Within r2SCAN-D4, the solid with formula unit LaY[Co(CN)6]2 is found to have a stiffness under even strain of 23.3 GPa, a binding of H2 of 8.62 kJ/mol and a largest sphere that fits of 4.03 Å.
Within the DFT code (rVV10), CHA-type SiO2 with 2 S bridges is found to have a stiffness under even strain of 30.3 GPa, a static permittivity of 3.14 and a binding of H2O of 40.0 kJ/mol.
Within PBE-D4, LAU-framework SiO2 with 0 –CF2– linkages is found to have a stiffness under even strain of 34.4 GPa, a static permittivity of 3.36 and a density of 1.80 g/cm³.
ZIF-type Be MOF with linker position 2 occupied by F and both 4 and 5 by N was studied in r2SCAN-D4, where its stiffness under even strain equals 15.8 GPa and its density equals 0.971 g/cm³.
Within PBE-D3, Mg-ZIF with CH3 at the 2-position and H at the 4- and 5-positions of the linker is found to have a stiffness under even strain of 5.24 GPa, a static permittivity of 1.98 and a density of 0.697 g/cm³.
ZIF-type Zn MOF with linker position 2 occupied by Br and both 4 and 5 by H was studied in PBE-D3, where its stiffness under even strain equals 9.06 GPa, its static permittivity equals 2.17 and its largest sphere that fits equals 10.5 Å.
Within the DFT code (rVV10), TON-type SiGeO4 with 6 CF2 bridges is found to have a stiffness under even strain of 33.5 GPa, a static permittivity of 4.55 and a density of 2.65 g/cm³.
Be ZIF with Cl at position 2 and H at 4 and 5 was studied in the DFT code (rVV10), where its stiffness under even strain equals 14.6 GPa, its refractive index equals 1.423 and its static permittivity equals 2.22.